Simulation summary

aluminium nitride in P6₃mc, ordered alloy with Cd on 1 of 8 Al sites, wurtzite structure, neutral Al7CdN8 cell of symmetry P3m1, in tension along [0001], other stresses relaxed by DFT-PBEsol (remark: not checked against measurements; earlier instabilities weren't tested; the crystal gives way abruptly) → tensile σ_ideal (first true-stress peak) 33.5 GPa, engineering tensile strain at peak stress 14.4 %
wolfram in Im-3m, under a constant hydrostatic tension of 2 GPa, in tension along [111], other stresses relaxed, stress and strain counted from the hydrostatic state by DFT-PBEsol (remark: not checked against measurements) → tensile σ_ideal (first true-stress peak) 40.4 GPa, engineering tensile strain at peak stress 25 %
calcium difluoride in Fm-3m, fluorite-type structure, in tension along [100], other stresses relaxed by DFT-PBEsol (remark: the same calculation in r2SCAN missed its lab check; in r2SCAN an instability sets in before the peak) → tensile σ_ideal (first true-stress peak) 40.0 GPa
iridium in Fm-3m, under a constant hydrostatic pressure of 8 GPa, in tension along [100], other stresses relaxed, stress and strain counted from the hydrostatic state by RPBE (remark: not checked against measurements; in r2SCAN an instability sets in before the peak) → tensile σ_ideal (first true-stress peak) 51.1 GPa, engineering tensile strain at peak stress 27.5 %
magnesia in Fm-3m, in tension along [110], other stresses relaxed by DFT (r2SCAN) (remark: this method missed its lab check; in r2SCAN an instability sets in before the peak) → tensile σ_ideal (first true-stress peak) 35.1 GPa, ratio of theoretical strength to Young's modulus (σth/E) 0.104
cadmium(II) telluride in F-43m, in tension along [100], other stresses relaxed by DFT-PBEsol (remark: the same calculation in r2SCAN missed its lab check; in r2SCAN an instability sets in before the peak) → tensile σ_ideal (first true-stress peak) 12.0 GPa
purple gold in Fm-3m, fluorite-type structure, in tension along [110], other stresses relaxed by RPBE (remark: the same calculation in r2SCAN missed its lab check) → tensile σ_ideal (first true-stress peak) 12.1 GPa
Ge in Fd-3m, in tension along [110], other stresses relaxed by DFT-PBEsol (remark: the same calculation in r2SCAN missed its lab check) → tensile σ_ideal (first true-stress peak) 10.9 GPa